| Formula | Symmetry | Case | Method | Remark | Result | experimental value |
|---|---|---|---|---|---|---|
| Ge$_3$Si | Pmc2$_1$, No. 26 | - | DD-RSH-CAM with spin-orbit coupling | - | calculated energy gap 0.51 eV | - |
| Ag$_2$ZnSnTe$_2$S$_2$ | Fmm2, No. 42 | - | HSEsol | - | calculated smallest direct band-gap energy E$_g$,dir 0.32 eV; calculated E$_g$ (with SOC) 0.24 eV; crystallographic density D$_x$ 5.65 g/cm³; signed distance to the hull of all other phases (positive above) 86 meV/atom | - |
| ThCr2Si2-type BaPd2As2 | I4/mmm | - | DFT (r2SCAN) | - | volume per atom 21.3 Å³/atom | - |
| ScTi$_4$C$_4$O | I4/m, No. 87 | (001) surface | DFT (r2SCAN) | - | vacuum work function 3.80 eV | - |
| La$_2$Ag$_2$NiO$_4$ | P4/mmm, No. 123 | - | DFT (r2SCAN) | - | formation energy from the elements -1.99 eV per atom | - |
| ditantalum nitride (Ta$_2$N) | Pnnm, No. 58 | - | DFT (r2SCAN) | - | compression modulus 298 GPa | Ta2N (phase not stated): bulk modulus = 360 GPa |
| Cu$_2$MgTe$_2$ | Fdd2, No. 43 | (011) surface | DFT (r2SCAN) | perhaps lowered by a distortion | E$_{surf}$ 0.32 J/m^2 | - |
| Ra$_8$Sn$_3$Bi | Pm$\bar{3}$m, No. 221 | - | DFT (r2SCAN) | - | compression modulus 19 GPa | - |
| RbGaSi₇P₂ | #11 | - | hybrid DFT (HSE06) | - | calculated energy gap 1.12 eV | - |
| Na$_4$Li$_2$GeSbS$_2$ | I4/mmm, No. 139 | - | DFT (r2SCAN) | - | lowest of the three principal plasma energies 0.08 eV; ratio of the second-largest to the largest principal plasma energy 1; solar absorptivity of a planar surface 43 %; T$_{vis}$ (daylight, 10 nm thick film) 83 %; Q$_{LSP}$ (−ε′/ε″) at 633 nm 1.32; reflectivity R(λ = 633 nm) 59 % | - |
| Ca$_4$FeAl$_5$Si$_6$O$_{24}$(OH)$_2$ | Pm, No. 6 | - | r2SCAN+U | - | volume per atom 10.4 Å³/atom | - |
| Sc$_3$Au$_3$SnGe$_2$ | P3m1, No. 156 | - | SCAN | - | formation energy from the elements -0.99 eV per atom | - |
| Sc3AlH | Pm-3m | (211) surface | DFT (r2SCAN) | - | E$_{surf}$ 1.36 J/m^2 | - |
| MgCu$_6$Zn$_5$ | P$\bar{3}$m1, No. 164 | - | DFT (r2SCAN) | - | compression modulus 120 GPa | - |
| TiW$_2$Tc | Pmma, No. 51 | spin-orbit: if heavy | the Boltzmann equation for a metal (on r2SCAN's electron-phonon coupling, with PBEsol's spin-orbit correction) | - | intrinsic (phonon-limited) resistivity ρ$_e$-ph at T = 300 K (r²SCAN plus SOC correction, if any) 7.42 μΩ cm; phonon-limited resistivity at 300 K along the most conductive direction (r2SCAN, with any spin-orbit correction) 6.48 μΩ cm; resistivity along the most resistive direction divided by that along the least resistive (r²SCAN, any spin-orbit correction included) 1.56; electron MFP at 300 K (r²SCAN, incl. SOC correction if any) 16.9 nm; r2SCAN Drude scattering time τ of electrons at 300 K, including any SOC correction 21.1 fs; r2SCAN resistivity of a square wire of width 8 nm at 300 K, including any spin-orbit correction 18.6 μΩ cm | - |
| Cs4Re2O9 | P21 | - | DFT (r2SCAN) | - | volume per atom 22.5 Å³/atom | - |